{"compound": "hexagonal tungstia", "space_group": "P6/mmm", "method": "PET-MAD-S 1.6 (machine-learned potential)", "shear modulus (Hill average) [GPa]": 111.9, "Young's modulus (Hill average) [GPa]": 275.4, "elastic constant C11 [GPa]": 365.2, "elastic constant C12 [GPa]": 90.03, "elastic constant C13 [GPa]": 24.93, "elastic constant C33 [GPa]": 527.0}
{"compound": "Pb4SnSe4Te", "space_group": "R3m", "method": "PET-OMat-S (machine-learned potential)", "shear modulus (Hill average) [GPa]": 20.36, "Young's modulus (Hill average) [GPa]": 51.95, "elastic constant C11 [GPa]": 67.92, "elastic constant C12 [GPa]": 22.21, "elastic constant C13 [GPa]": 29.38, "elastic constant C33 [GPa]": 51.11}